First-principles data

Ag5Al3 (space group C2/m)
functional: DFT (r2SCAN)
bandwidth of hyperbolic dispersion: 0.00 eV
C*ab: 3
L* value: 88
red–green coordinate a*: -2
b* color value (+ yellow, − blue): 2
lowest principal plasma energy: 6.38 eV

cubic YZr₃Ir₂ (space group Fd3̄m)
functional: DFT (r2SCAN)
bandwidth of hyperbolic dispersion: 0.00 eV
C*ab: 2
L* value: 80
red–green coordinate a*: -1
b* color value (+ yellow, − blue): -2
lowest principal plasma energy: 1.99 eV

tetragonal Fe₂Ni₃ (space group I4/mmm)
functional: DFT (r2SCAN)
bandwidth of hyperbolic dispersion: 0.00 eV
C*ab: 5
L* value: 84
red–green coordinate a*: -4
b* color value (+ yellow, − blue): 3
lowest principal plasma energy: 6.03 eV

orthorhombic RhCuGa₂ (space group Cmme)
functional: DFT (r2SCAN)
bandwidth of hyperbolic dispersion: 0.00 eV
C*ab: 1
L* value: 78
red–green coordinate a*: 1
b* color value (+ yellow, − blue): 0.0
lowest principal plasma energy: 2.11 eV

L10-ordered MnIr
functional: DFT (r2SCAN)
bandwidth of hyperbolic dispersion: 0.00 eV
C*ab: 5
L* value: 84
red–green coordinate a*: -1
b* color value (+ yellow, − blue): -4
lowest principal plasma energy: 4.20 eV

orthorhombic Ca₃Pd₂Ga₂ (space group Pbcm)
functional: DFT (r2SCAN)
bandwidth of hyperbolic dispersion: 0.00 eV
C*ab: 6
L* value: 84
red–green coordinate a*: -2
b* color value (+ yellow, − blue): 6
lowest principal plasma energy: 1.48 eV

La3Rh7Pd2 (space group R-3m)
functional: DFT (r2SCAN)
bandwidth of hyperbolic dispersion: 0.00 eV
C*ab: 4
L* value: 82
red–green coordinate a*: 1
b* color value (+ yellow, − blue): 4
lowest principal plasma energy: 2.67 eV

tetragonal Mg₈Pb (space group I4/mmm)
functional: DFT (r2SCAN)
bandwidth of hyperbolic dispersion: 0.00 eV
C*ab: 0.0
L* value: 95
red–green coordinate a*: 0.00
b* color value (+ yellow, − blue): 0.0
lowest principal plasma energy: 6.22 eV

β-MnB
functional: DFT (r2SCAN)
bandwidth of hyperbolic dispersion: 0.00 eV
C*ab: 6
L* value: 80
red–green coordinate a*: -1
b* color value (+ yellow, − blue): 6
lowest principal plasma energy: 2.77 eV

Sc6SbSe4 (space group Cmcm)
functional: r2SCAN+rVV10
bandwidth of hyperbolic dispersion: 0.00 eV
C*ab: 17
L* value: 66
red–green coordinate a*: 3
b* color value (+ yellow, − blue): 16
lowest principal plasma energy: 1.76 eV

orthorhombic AcNiZn₂ (space group Cmcm)
functional: DFT (r2SCAN)
bandwidth of hyperbolic dispersion: 0.00 eV
C*ab: 3
L* value: 80
red–green coordinate a*: 2
b* color value (+ yellow, − blue): -2
lowest principal plasma energy: 3.05 eV

tetragonal Hf₂Si (space group I4/mcm)
functional: DFT (r2SCAN)
bandwidth of hyperbolic dispersion: 0.00 eV
C*ab: 3
L* value: 75
red–green coordinate a*: 0.00
b* color value (+ yellow, − blue): 3
lowest principal plasma energy: 2.82 eV

rocksalt TaC
functional: DFT (r2SCAN)
bandwidth of hyperbolic dispersion: 0.00 eV
C*ab: 29
L* value: 82
red–green coordinate a*: -2
b* color value (+ yellow, − blue): 29.2
lowest principal plasma energy: 8.44 eV

monoclinic Hg₈In (space group C2/m)
functional: DFT (r2SCAN)
bandwidth of hyperbolic dispersion: 0.00 eV
C*ab: 5
L* value: 86
red–green coordinate a*: -1
b* color value (+ yellow, − blue): -5
lowest principal plasma energy: 6.28 eV

tetragonal Pd₅SbP (space group P4/mmm)
functional: DFT (r2SCAN)
bandwidth of hyperbolic dispersion: 0.00 eV
C*ab: 3
L* value: 78
red–green coordinate a*: -1
b* color value (+ yellow, − blue): 2
lowest principal plasma energy: 4.62 eV

Zr3As (space group P42/n)
functional: DFT (r2SCAN)
bandwidth of hyperbolic dispersion: 0.00 eV
C*ab: 5
L* value: 78
red–green coordinate a*: 1
b* color value (+ yellow, − blue): 5
lowest principal plasma energy: 1.39 eV

hexagonal ScRh₆P₄ (space group P6̄)
functional: DFT (r2SCAN)
bandwidth of hyperbolic dispersion: 0.00 eV
C*ab: 4
L* value: 76
red–green coordinate a*: -3
b* color value (+ yellow, − blue): 1
lowest principal plasma energy: 1.46 eV

hexagonal Tb₁₀In₃Bi₃ (space group P6̄2m)
functional: DFT (r2SCAN)
bandwidth of hyperbolic dispersion: 0.00 eV
C*ab: 2
L* value: 74
red–green coordinate a*: 0.00
b* color value (+ yellow, − blue): 2
lowest principal plasma energy: 1.33 eV

hexagonal Zr₅Sn₃ (space group P6₃/mcm)
functional: r2SCAN+rVV10
bandwidth of hyperbolic dispersion: 0.00 eV
C*ab: 7
L* value: 77
red–green coordinate a*: -2
b* color value (+ yellow, − blue): 7
lowest principal plasma energy: 2.11 eV

hexagonal Rh₂In₅ (space group P6₃/mmc)
functional: DFT (r2SCAN)
bandwidth of hyperbolic dispersion: 0.00 eV
C*ab: 3
L* value: 78
red–green coordinate a*: -1
b* color value (+ yellow, − blue): 3
lowest principal plasma energy: 1.87 eV

monoclinic Hf₄CO (space group P2₁/c)
functional: DFT (r2SCAN)
bandwidth of hyperbolic dispersion: 0.00 eV
C*ab: 3
L* value: 71.2
red–green coordinate a*: 3
b* color value (+ yellow, − blue): 2
lowest principal plasma energy: 2.38 eV

orthorhombic HfCoSi (space group Pnma)
functional: DFT (r2SCAN)
bandwidth of hyperbolic dispersion: 0.00 eV
C*ab: 4
L* value: 76
red–green coordinate a*: -1
b* color value (+ yellow, − blue): 4
lowest principal plasma energy: 1.79 eV

hexagonal CaNi₅ (space group P6/mmm)
functional: DFT (r2SCAN)
bandwidth of hyperbolic dispersion: 0.00 eV
C*ab: 6
L* value: 82.3
red–green coordinate a*: -1
b* color value (+ yellow, − blue): 6
lowest principal plasma energy: 4.27 eV

tetragonal Ta₅Mo₄Fe (space group P4/mmm)
functional: DFT (r2SCAN)
bandwidth of hyperbolic dispersion: 0.00 eV
C*ab: 3
L* value: 78
red–green coordinate a*: 2
b* color value (+ yellow, − blue): 1
lowest principal plasma energy: 3.76 eV

hexagonal LaAuSn (space group P6₃mc)
functional: DFT (r2SCAN)
bandwidth of hyperbolic dispersion: 0.00 eV
C*ab: 8.8
L* value: 79
red–green coordinate a*: 8
b* color value (+ yellow, − blue): 4
solar absorption efficiency of a flat surface: 45 %

hexagonal Ti₄AsN₃ (space group P6₃/mmc)
functional: DFT (r2SCAN)
bandwidth of hyperbolic dispersion: 0.00 eV
C*ab: 10
L* value: 85
red–green coordinate a*: -1
b* color value (+ yellow, − blue): 10
lowest principal plasma energy: 2.76 eV

orthorhombic Sr₃Au₈Sn₃ (space group Pnnm)
functional: DFT (r2SCAN)
bandwidth of hyperbolic dispersion: 0.00 eV
C*ab: 5.1
L* value: 82
red–green coordinate a*: 0.00
b* color value (+ yellow, − blue): 5
lowest principal plasma energy: 2.07 eV

Fe13Ga3 (space group Amm2)
functional: DFT (r2SCAN)
bandwidth of hyperbolic dispersion: 0.00 eV
C*ab: 4
L* value: 78
red–green coordinate a*: 2
b* color value (+ yellow, − blue): 3
lowest principal plasma energy: 4.14 eV

Th2Cu2Sn (space group P4/mbm)
functional: r2SCAN+rVV10
bandwidth of hyperbolic dispersion: 0.00 eV
C*ab: 6
L* value: 82.8
red–green coordinate a*: 1
b* color value (+ yellow, − blue): 6
lowest principal plasma energy: 3.23 eV

cubic Cu₇In (space group Fm3̄m)
functional: DFT (r2SCAN)
bandwidth of hyperbolic dispersion: 0.00 eV
C*ab: 17
L* value: 86
red–green coordinate a*: 2
b* color value (+ yellow, − blue): 17
lowest principal plasma energy: 8.00 eV

cubic ThMg (space group Pm3̄m)
functional: DFT (r2SCAN)
bandwidth of hyperbolic dispersion: 0.00 eV
C*ab: 1
L* value: 87
red–green coordinate a*: 1
b* color value (+ yellow, − blue): 0.0
lowest principal plasma energy: 3.76 eV

trigonal Ru₂CuAl₃ (space group P3̄m1)
functional: DFT (r2SCAN)
bandwidth of hyperbolic dispersion: 0.00 eV
C*ab: 4
L* value: 77.2
red–green coordinate a*: 0.00
b* color value (+ yellow, − blue): 4
lowest principal plasma energy: 4.84 eV